Computed values

SevenNet-l3i5 (machine-learned potential) gives thallium substituting for tin (site 1 of 5) in triclinic Sn5Ge2Si5 (P1) (1 in every 10 substituted) an energy of substitution of 0.6 eV. PBEsol predicts that N substituting for C in RbC2O2 (P-1) (1 in 12) (remark: doubtful: the cell isn't fully relaxed) has an energy of substitution of 1.7 eV. r2SCAN+D3(BJ)-ATM gives N substituting for O in Ca4PdO6 (R-3c) (1 in 24) (remark: doubtful: it includes the strain energy of another functional's geometry) an energy of substitution of 4.7 eV. MACE-MPA-0 (machine-learned potential) gives aluminum substituting for gallium in tetragonal La3Ga4Cl (I4/mcm) (1 in every 16 substituted) an energy of substitution of 0.4 eV. PBEsol predicts that iron substituting for zinc (6-fold site) in cubic Hf3Zn3N (Fd-3m) (1 in every 12 substituted) has an energy of substitution of 0.4 eV. PBEsol predicts that Fe substituting for Co (8-fold site) in Co5Si3 (P63/mcm) (1 in 20) has an energy of substitution of 0.1 eV. LDA gives cobalt substituting for ruthenium in tetragonal ScRuAl5 (P4/mmm) (1 in every 4 substituted) (remark: doubtful: it includes the strain energy of another functional's geometry) an energy of substitution of -0.1 eV. r²SCAN predicts that cobalt substituting for iridium in cubic V6IrNi (Pm-3) (1 in every 4 substituted) has an energy of substitution of 1.6 eV. mBEEF predicts that iodine substituting for tellurium in 1T-silicon ditelluride (1 in every 36 substituted) (remark: doubtful: it includes the strain energy of another functional's geometry) has an energy of substitution of -0.5 eV. SevenNet-0 (machine-learned potential) gives Fe substituting for V in VPt9Pd2 (P4/mmm) (1 in 4) an energy of substitution of 1.8 eV. r²SCAN gives gold substituting for cobalt (site 2 of 3) in orthorhombic Sr2RuCo3Ge4 (C222) (1 in every 9 substituted) (remark: doubtful) an energy of substitution of -0.3 eV. HSE06 predicts that molybdenum substituting for tungsten in tetragonal Ti3WAl2 (P4/mmm) (1 in every 4 substituted) has an energy of substitution of -0.3 eV. PET-OMAD-S (machine-learned potential) gives antimony substituting for arsenic in monoclinic Mg2Si2P3As (C2) (1 in every 8 substituted) an energy of substitution of 0.7 eV. PBEsol predicts that sulfur substituting for phosphorus (site 1 of 3) in orthorhombic Ca2Ir3RhP4 (C222) (1 in every 12 substituted) has an energy of substitution of 0.7 eV. r2SCAN+D3(BJ)-ATM gives Pt substituting for Nb in δ′-NbN (P63/mmc) (1 in 18) an energy of substitution of 5.5 eV. AM05 gives bismuth substituting for tellurium in trigonal Cs2TeO3 (cesium tellurite) (P3) (1 in every 6 substituted) (remark: doubtful: it includes the strain energy of another functional's geometry) an energy of substitution of 2.3 eV. MACE-MPA-0 (machine-learned potential) gives iron substituting for nickel (next to 3 B and 10 Ni) in triclinic Ni3B (trinickel boride) (P1) (1 in every 24 substituted) an energy of substitution of 0.1 eV. optB88-vdW predicts that Ir substituting for Pt in YbPt3 (Pm-3m) (1 in 24) (remark: doubtful: it includes the strain energy of another functional's geometry) has an energy of substitution of 1.0 eV. r2SCAN+rVV10 gives S substituting for Se in HgAl2SeTe3 (P1) (1 in 5) (remark: doubtful: it includes the strain energy of another functional's geometry) an energy of substitution of -0.3 eV. PBEsol gives Al substituting for Sn in fluorite-type PtSn2 (Fm-3m) (1 in 16) an energy of substitution of -0.5 eV. SevenNet-0 (machine-learned potential) predicts that V substituting for Ta in Mg3TaPd4 (P4/mmm) (1 in 4) has an energy of substitution of 0.2 eV. PBEsol gives Ag substituting for Pd in PdTe2 (P-3m1) (1 in 9) an energy of substitution of 1.1 eV. WC gives molybdenum substituting for titanium in perovskite YTiO3 (Pnma) (1 in every 8 substituted) (remark: doubtful: it includes the strain energy of another functional's geometry) an energy of substitution of 4.2 eV. r²SCAN gives molybdenum substituting for tantalum in rhombohedral TaNb5C3 (R3) (1 in every 4 substituted) an energy of substitution of 0.9 eV.